Calculations on C on the B site neighboring C on the N site in h-boron nitride (at the measured lattice, charge -1, spin 1/2, about C2v symmetry, nucleus: B with 3 N at 1.44 to 1.46 Å, 2.49 Å from the atom with the most spin, mean of 2 alike) with r²SCAN on HSE06 geometries (remark: in a test radical the isotropic part was over 25% off the all-electron value) yield an isotropic ¹¹B hyperfine coupling a of 4.98 MHz and an axial ¹¹B hyperfine coupling b (A∥ = a + 2b) of 1.98 MHz.

With PBEsol on HSE06 geometries, we obtain for B on the Si site neighboring N on the O site in hafnon (hafnium silicate) (charge +3, spin 1/2, about C1 symmetry, nucleus: B with 4 O at 1.41 to 1.62 Å, part of the defect, 2.82 Å from the atom with the most spin) an isotropic ¹¹B hyperfine coupling a of 0.41 MHz, an axial ¹¹B hyperfine coupling b (A∥ = a + 2b) of 0.92 MHz, a quadrupole coupling eQVzz/h of ¹¹B of -1.84 MHz and a net spin on the atom (in its Voronoi cell) of 0.000 electrons.